First-principles data

silicon (111) surface with one Si–H bond per top-layer atom, reaction Si-H* + SiH3(NiPr2) → Si-SiH3* + HNiPr2 (ligand exchange on a hydrogen-ended surface), simulation cell of area 1.15 nm² by r2SCAN+rVV10 => change in the cell's outward dipole (after the step, with any gaseous product gone, from the surface before the step) 0.01 e Å
α-cristobalite SiO2(101) with 4.9 single silanols per nm², etch step (*O)3Si(CF3) + HF(g) + H2O(g) → (*O)2SiF(CF3) + *OH + H2O(g) (HF breaking the Si-O back bond, with H2O as the proton's relay), 1.63 nm² cell by r2SCAN+rVV10 => change in the cell's outward dipole (after the step, with any gaseous product gone, from the surface before the step) 0.43 e Å